{"formula": "CdInGaO4", "sg": "Imma", "xc": "DFT-LDA", "remark": "doubtful: it includes the strain energy of another functional's geometry", "enthalpy of mixing ΔH_mix from the Fd-3m end members CdIn2O4 and CdGa2O4 [meV/atom]": 16.97}